Calculated properties

- Sr2FeCrAsO3 (P4/nmm): r2SCAN (remark: In frozen waves, with the same functional and other k-points, the mode nearest to the one at 133 cm⁻¹ lies at 148, so that frequency is doubtful; In frozen waves, with the same functional and other k-points, the mode nearest to the one at 262 cm⁻¹ lies at 252, so that frequency is doubtful) Δa/a (%) per 1% ΔV/V 0.24, Δc/c0 in percent at a ΔV/V0 of 1% 0.53
- YCoAl2 (Cmcm): r2SCAN Δa/a (%) per 1% ΔV/V 0.21, percentage b-axis strain at 1% volumetric strain 0.54, Δc/c0 in percent at a ΔV/V0 of 1% 0.25
- BiV3O9 (C2221): r2SCAN Δa/a (%) per 1% ΔV/V 0.19, percentage b-axis strain at 1% volumetric strain 0.45, Δc/c0 in percent at a ΔV/V0 of 1% 0.35
- delafossite CuScO2 (R-3m): r2SCAN Δa/a (%) per 1% ΔV/V 0.44, Δc/c0 in percent at a ΔV/V0 of 1% 0.13
- NiRe2O8 (C2/m): r2SCAN+U+rVV10 Δa/a (%) per 1% ΔV/V 0.12, percentage b-axis strain at 1% volumetric strain -0.12, Δc/c0 in percent at a ΔV/V0 of 1% 0.99
- La5O2NS4 (C2/m): r2SCAN Δa/a (%) per 1% ΔV/V 0.31, percentage b-axis strain at 1% volumetric strain 0.22, Δc/c0 in percent at a ΔV/V0 of 1% 0.44
- Ba3MgRu2O9 (P63/mmc): r2SCAN Δa/a (%) per 1% ΔV/V 0.34, Δc/c0 in percent at a ΔV/V0 of 1% 0.33
- Mg3Sn2O7 (Cmc21): r2SCAN Δa/a (%) per 1% ΔV/V 0.34, percentage b-axis strain at 1% volumetric strain 0.41, Δc/c0 in percent at a ΔV/V0 of 1% 0.25
- Sc5Ti3N8 (R-3m): r2SCAN Δa/a (%) per 1% ΔV/V 0.34, Δc/c0 in percent at a ΔV/V0 of 1% 0.33
- CuAlS2 (P-4m2): r2SCAN Δa/a (%) per 1% ΔV/V 0.30, Δc/c0 in percent at a ΔV/V0 of 1% 0.39
- CsAuF6 (R-3): r2SCAN Δa/a (%) per 1% ΔV/V 0.34, Δc/c0 in percent at a ΔV/V0 of 1% 0.33
- FeAl3 (P42/mnm): r2SCAN Δa/a (%) per 1% ΔV/V 0.24, Δc/c0 in percent at a ΔV/V0 of 1% 0.52